Computed values

Formula	System	Functional	Remark	Initial-state O 1s binding energy relative to the average for oxygen in the defect-free film [eV]	O 1s binding energy shift in the initial-state approximation, relative to the same atom without the defect [eV]
InGaZnO₄ (amorphous, quench rate = 270 K/ps)	O atom (bonded to 2 In and 2 Zn; 3.38 Å from the defect) at an O vacancy holding one H (charge -1; as H on metal; the missing O was bonded to 1 In, 1 Ga and 2 Zn; nearest metals Ga at 1.7 Å, Zn at 1.9 Å, In at 2.1 Å, Zn at 2.2 Å and Zn at 3.4 Å)	r2SCAN meta-GGA	not checked against measurements; a learned potential made the glass; metals trap two of the electrons, and in HSE06 such forms are almost never as stable as charge +1; without the cell's charged background, about 0.2 eV higher per unit of positive charge; with the core hole its sign may differ	-0.51	-0.05
amorphous 3:2:1 indium-gallium-zinc oxide	O atom (bonded to 1 In and 2 Ga; 2.68 Å from the defect) at an O vacancy holding two H (charge 0; as two H on metals; the missing O was bonded to 2 In and 2 Ga; nearest metals Ga at 1.6 Å, Ga at 1.9 Å, In at 2.9 Å, In at 3.4 Å and In at 3.5 Å)	r2SCAN meta-GGA	not checked against measurements; a learned potential made the glass; includes a lasting rearrangement of the glass; with the core hole its sign may differ	0.38	0.12
amorphous 3:1:1 indium-gallium-zinc oxide	O atom (bonded to 3 In; 2.07 Å from the defect) at interstitial H (charge -1; as a hydroxyl; nearest metals In at 2.6 Å, Zn at 2.8 Å, In at 2.8 Å, In at 2.9 Å and In at 3.0 Å)	r2SCAN meta-GGA	not checked against measurements; a learned potential made the glass; it may ionize in a larger cell; metals trap two of the electrons, and in HSE06 such forms are almost never as stable as charge +1; includes a lasting rearrangement of the glass; without the cell's charged background, about 0.2 eV higher per unit of positive charge; with the core hole its sign may differ	-0.64	0.28
amorphous In-Ga-Zn oxide (In:Ga:Zn = 2:1:2)	O atom (bonded to 2 In and 2 Zn; 3.07 Å from the defect) at an O vacancy with one H 3.5 Å away (charge -1; as H on metal; the missing O was bonded to 1 In, 1 Ga and 1 Zn; the metals nearest to the vacant site are Zn at 1.7 Å, In at 1.9 Å, In at 2.4 Å, Zn at 3.3 Å and In at 3.4 Å)	r2SCAN meta-GGA	not checked against measurements; a learned potential made the glass; it may ionize in a larger cell; metals trap two of the electrons, and in HSE06 such forms are almost never as stable as charge +1; without the cell's charged background, about 0.2 eV higher per unit of positive charge; with the core hole its sign may differ	0.28	-0.18
indium gallium oxide (amorphous, 1 In per 1 Ga)	O atom (neighbours Ga at 1.86 Å (which has 4 O), In at 2.19 Å (5 O), In at 2.21 Å (6 O), In at 2.45 Å (6 O); 2.72 Å from the defect) at interstitial H (charge -1; as H on metal; nearest metals In at 1.8 Å, In at 2.1 Å, In at 3.1 Å, Ga at 3.3 Å and Ga at 3.3 Å)	r2SCAN meta-GGA	not checked against measurements; a learned potential made the glass; usually not the lowest form at this charge; includes a lasting rearrangement of the glass; without the cell's charged background, about 0.2 eV higher per unit of positive charge; with the core hole its sign may differ	0.11	0.23
amorphous 2:3:1 indium-gallium-zinc oxide	O atom (bonded to 3 In; 3.52 Å from the defect) at an O vacancy (charge 0; the missing O was bonded to 2 In and 2 Ga; nearest metals Ga at 1.6 Å, In at 1.8 Å, In at 2.5 Å, Ga at 2.8 Å and Zn at 2.9 Å)	r2SCAN meta-GGA	not checked against measurements; a learned potential made the glass; with the core hole its sign may differ	-0.16	0.38
amorphous 1:2:1 indium-gallium-zinc oxide	O atom (bonded to 2 In and 2 Ga; 3.71 Å from the defect) at interstitial H (charge -1; as H on metal; nearest metals Zn at 1.6 Å, Zn at 1.8 Å, Zn at 2.9 Å, In at 3.3 Å and Ga at 3.5 Å)	r2SCAN meta-GGA	not checked against measurements; a learned potential made the glass; usually not the lowest form at this charge; includes a lasting rearrangement of the glass; without the cell's charged background, about 0.2 eV higher per unit of positive charge; with the core hole its sign may differ	0.20	-0.03
indium zinc oxide (amorphous, 1 In per 1 Zn)	O atom (bonded to 4 In; 2.84 Å from the defect) at an O vacancy holding one H (charge +1; as H on metal; the missing O was bonded to 2 In and 2 Zn; nearest metals Zn at 1.9 Å, In at 2.1 Å, Zn at 2.6 Å, In at 3.0 Å and In at 3.6 Å)	r2SCAN meta-GGA	not checked against measurements; a learned potential made the glass; without the cell's charged background, about 0.2 eV higher per unit of positive charge; with the core hole its sign may differ	0.36	0.05
amorphous 5:1:6 indium-gallium-zinc oxide	O atom (bonded to 1 In and 2 Zn; 3.62 Å from the defect) at an O vacancy holding two H (charge +2; as one H on metal and a hydroxyl; the missing O was bonded to 1 In and 2 Zn; nearest metals Zn at 1.9 Å, Zn at 2.0 Å, In at 2.2 Å, Zn at 2.7 Å and Zn at 3.1 Å)	r2SCAN meta-GGA	not checked against measurements; a learned potential made the glass; without the cell's charged background, about 0.2 eV higher per unit of positive charge; with the core hole its sign may differ	-0.58	-0.26
indium gallium oxide (amorphous, 3 In per 1 Ga)	O atom (bonded to 4 In; 3.13 Å from the defect) at an O vacancy (charge +2; the missing O was bonded to 3 In and 1 Ga; nearest metals In at 2.1 Å, Ga at 2.4 Å, In at 2.5 Å, In at 2.7 Å and Ga at 3.3 Å)	r2SCAN meta-GGA	not checked against measurements; a learned potential made the glass; without the cell's charged background, about 0.2 eV higher per unit of positive charge; with the core hole its sign may differ	0.20	-0.03
gallium zinc oxide (amorphous, 2 Ga per 1 Zn)	O atom (bonded to 2 Ga and 1 Zn; 3.24 Å from the defect) at an O vacancy (charge 0; the missing O was bonded to 2 Ga and 2 Zn; nearest metals Zn at 1.6 Å, Zn at 1.6 Å, Ga at 1.9 Å, Ga at 2.5 Å and Ga at 3.5 Å)	r2SCAN meta-GGA	not checked against measurements; a learned potential made the glass; with the core hole its sign may differ	-0.37	0.13
amorphous Ga-Zn oxide (Ga:Zn = 5:1)	O atom (bonded to 3 Ga and 1 Zn; 3.03 Å from the defect) at interstitial H (charge -1; as a hydroxyl; nearest metals Ga at 2.4 Å, Ga at 2.6 Å, Zn at 2.7 Å, Ga at 3.0 Å and Ga at 3.2 Å)	r2SCAN meta-GGA	not checked against measurements; a learned potential made the glass; metals trap two of the electrons; includes a lasting rearrangement of the glass; without the cell's charged background, about 0.2 eV higher per unit of positive charge; with the core hole its sign may differ	0.32	-0.20
In₂O₃ with an amorphous structure	O atom (bonded to 4 In; 2.43 Å from the defect) at an O vacancy (charge +2; the missing O was bonded to 3 In; nearest metals In at 2.3 Å, In at 2.3 Å, In at 2.6 Å, In at 3.0 Å and In at 3.5 Å)	r2SCAN meta-GGA	not checked against measurements; a learned potential made the glass; includes a lasting rearrangement of the glass; without the cell's charged background, about 0.2 eV higher per unit of positive charge; with the core hole its sign may differ	0.56	0.29
indium gallium oxide (amorphous, 1 In per 2 Ga)	O atom (bonded to 3 Ga; 3.59 Å from the defect) at an O vacancy (charge +2; the missing O was bonded to 1 In and 2 Ga; nearest metals Ga at 2.0 Å, Ga at 2.3 Å, In at 2.5 Å, Ga at 2.9 Å and Ga at 3.1 Å)	r2SCAN meta-GGA	not checked against measurements; a learned potential made the glass; without the cell's charged background, about 0.2 eV higher per unit of positive charge; with the core hole its sign may differ	0.44	0.28
indium zinc oxide (amorphous, 5 In per 1 Zn)	O atom (bonded to 3 In; 2.33 Å from the defect) at an O vacancy with one H 2.8 Å away (charge -1; as H on metal; the missing O was bonded to 3 In; the metals nearest to the vacant site are In at 1.5 Å, In at 1.9 Å, In at 2.3 Å, In at 2.8 Å and In at 3.4 Å)	r2SCAN meta-GGA	not checked against measurements; a learned potential made the glass; metals trap two of the electrons, and in HSE06 such forms are almost never as stable as charge +1; without the cell's charged background, about 0.2 eV higher per unit of positive charge; with the core hole its sign may differ	-0.18	-0.12
indium gallium oxide (amorphous, 1 In per 5 Ga)	O atom (bonded to 2 In and 2 Ga; 3.35 Å from the defect) at an O vacancy holding one H (charge -1; as H on metal; the missing O was bonded to 1 In and 2 Ga; nearest metals Ga at 1.7 Å, In at 1.8 Å, Ga at 2.2 Å, Ga at 3.2 Å and Ga at 3.3 Å)	r2SCAN meta-GGA	not checked against measurements; a learned potential made the glass; metals trap two of the electrons, and in HSE06 such forms are almost never as stable as charge +1; without the cell's charged background, about 0.2 eV higher per unit of positive charge; with the core hole its sign may differ	0.12	-0.32